Computed values

1. LiTlPuCl5 (C2/c): r2SCAN+rVV10 ΔE to next VB (same spin) 0.00 eV, depth of the opposite-spin valence-band top below the VBM 1.77 eV
2. triclinic sodium vanadium technetium sulfide NaVTcS$_{3}$ (P$\bar{1}$): DFT-r2SCAN ΔE to next VB (same spin) 0.01 eV
3. cubic francium technetium bromide Fr$_{2}$TcBr$_{6}$ (Fm$\bar{3}$m): r2SCAN+rVV10 ΔE to next VB (same spin) 0.00 eV
4. monoclinic K$_{4}$V(CN)$_{6}$ (P2$_{1}$/c): DFT-r2SCAN ΔE to next VB (same spin) 0.00 eV, depth of the opposite-spin valence-band top below the VBM 0.01 eV
5. orthorhombic rubidium arsenide Rb$_{4}$As$_{3}$ (Cmcm): r2SCAN+rVV10 ΔE to next VB (same spin) 0.02 eV
6. KCoIrS3 (P21/m): DFT-r2SCAN ΔE to next VB (same spin) 0.10 eV
7. orthorhombic Ca$_{2}$(O$_{2}$)F$_{5}$ (Cmmm): DFT-r2SCAN ΔE to next VB (same spin) 0.35 eV, depth of the opposite-spin valence-band top below the VBM 0.07 eV
8. trigonal lanthanum gallium chromium oxide La$_{3}$Ga$_{2}$CrO$_{9}$ (P$\bar{3}$m1): r2SCAN+U ΔE to next VB (same spin) 0.05 eV
9. NaCo2CrF8 (Cmmm): r2SCAN+U ΔE to next VB (same spin) 0.04 eV
10. rhombohedral potassium chromium plutonium sulfide K$_{4}$CrPu$_{3}$S$_{8}$ (R$\bar{3}$m): r2SCAN+rVV10 ΔE to next VB (same spin) 0.00 eV, depth of the opposite-spin valence-band top below the VBM 1.69 eV
11. triclinic Tl$_{3}$MnSb$_{2}$S$_{6}$ (P$\bar{1}$): DFT-r2SCAN ΔE to next VB (same spin) 0.15 eV
12. monoclinic lithium zinc rhenium oxide Li$_{4}$ZnReO$_{6}$ (C2): DFT-r2SCAN ΔE to next VB (same spin) 1.82 eV
13. monoclinic CoPdP$_{2}$O$_{7}$ (C2): r2SCAN+U ΔE to next VB (same spin) 0.00 eV
14. orthorhombic calcium molybdenum oxide CaMo$_{2}$O$_{4}$ (Pnma): r2SCAN+U ΔE to next VB (same spin) 0.00 eV
15. monoclinic CsPuP$_{2}$S$_{7}$ (P2$_{1}$/c): r2SCAN+rVV10 ΔE to next VB (same spin) 0.00 eV, depth of the opposite-spin valence-band top below the VBM 1.07 eV
16. NiHfTeO6 (P-31c): r2SCAN+U ΔE to next VB (same spin) 0.08 eV